Simulation summary

The S_C–V_C center in 4H-carborundum (P6₃mc) (4H polytype, charge 0, on the C site with 4 Si at 1.88 to 1.90 Å) was studied in r²SCAN (remark: such values missed their lab check; the frozen core may make Si's shifts 10 to 20% too large), where its initial-state Si 2p binding-energy shift from the perfect crystal (mean over 2 atoms 2.2 Å from the defect's centre, the lower in value of 2 sorts there) equals 0.52 eV, its initial-state Si 2p binding-energy shift from the perfect crystal (one atom 2.2 Å from the defect's centre, the higher in value of 2 sorts there) equals 0.60 eV, its initial-state Si 2p binding-energy shift from the perfect crystal (one atom 2.4 Å from the defect's centre) equals -0.36 eV, its initial-state Si 2p binding-energy shift from the perfect crystal (mean over 2 atoms 3.5 Å from the defect's centre) equals -0.47 eV and its initial-state Si 2p binding-energy shift from the perfect crystal (one atom 4.7 Å from the defect's centre) equals -0.62 eV.